Calculated properties

* MgMnTeO6 in P-31c: r2SCAN+U volume 11 Å³/atom
* LaY2Al2 in P4/mbm: DFT (r2SCAN) electrons per atom (filled shells, La 5d) 2.4, band centre from the Fermi level (filled shells, La 5d) -1.00 eV, electrons per atom (filled shells, La 4f) 0.1, band centre from the Fermi level (filled shells, La 4f) -0.63 eV, electrons per atom (filled shells, Y 4d) 2.0, band centre from the Fermi level (filled shells, Y 4d) -1.28 eV
* Sr4As3 in Pbam: r2SCAN+rVV10 electrons per atom (filled shells, As 4s) 1.8, band centre from the valence band top (filled shells, As 4s) -9.36 eV, electrons per atom (filled shells, As 4p) 4.8, band centre from the valence band top (filled shells, As 4p) -1.37 eV
* KW2O2Br6 in Immm: r2SCAN+U+rVV10 sizes of spin moments (with spin-orbit coupling, W) 0.66 μB, sizes of spin moments (with spin-orbit coupling, O) 0.15 μB
* Mg5Rh6In in Immm: DFT (r2SCAN) elastic constant (C44) 83.4 GPa, elastic constant (C55) 53.1 GPa, elastic constant (C66) 83.4 GPa
* C20H34N4O8 in P-1: r2SCAN+rVV10 hole mass (at 23° from [110]) 40 m_e
* TlNbOCl4 in C2: r2SCAN+rVV10 shifted to the HSE06 gap refractive index at long wavelengths 2.15, electronic permittivity 4.63, refractive index at 589 nm 2.28, birefringence at long wavelengths 0.149, birefringence at 589 nm 0.232, Abbe number 10
* WRu2Ir in Amm2: DFT (r2SCAN) resistivity times mean free path along worst axis 12.1 ×10⁻¹⁶ Ω m²
* CsNiTiOF5 in Imma: r2SCAN+U hole mass (along b) 2.1 m_e, hole mass (along a) 10 m_e
* Cs2PbBr3F in Immm: r2SCAN+rVV10 formation energy -1.9 eV/atom
* BaCa6Mg2 in C2/m: DFT (r2SCAN) elastic constant (C11) 27.1 GPa, elastic constant (C12) 14.3 GPa, elastic constant (C13) 13.3 GPa, elastic constant (C22) 27.9 GPa, elastic constant (C23) 14.7 GPa, elastic constant (C33) 27.5 GPa
* Ca3Ni2In3 in C2/m: DFT (r2SCAN) nearest neighbours (Ni–Ni) 2.49 Å, nearest neighbours (Ni–In) 2.56 Å, nearest neighbours (Ca–Ni) 2.71 Å, nearest neighbours (Ca–In) 3.21 Å
* VNi2Ir2 in C2/m: DFT (r2SCAN) site moments (V) -0.08 μB, site moments (Ni) 0.29 μB, site moments (Ir) 0.11 μB
* V4MnGa in P4/mmm: DFT (r2SCAN) reflectance (450 nm) 54 %, reflectance (550 nm) 54 %, reflectance (633 nm) 54 %, reflectance (650 nm) 54 %
* VPd4Pt in P2/m: DFT (r2SCAN) volume 15 Å³/atom
* Y4SbAsS2 in P2/m: DFT (r2SCAN) states at the Fermi level per eV per atom of its element (Y 4d) 0.55, states at the Fermi level per eV per atom of its element (Sb 5s) 0.002, states at the Fermi level per eV per atom of its element (Sb 5p) 0.12, states at the Fermi level per eV per atom of its element (As 4s) 0.004, states at the Fermi level per eV per atom of its element (As 4p) 0.088, states at the Fermi level per eV per atom of its element (S 3p) 0.058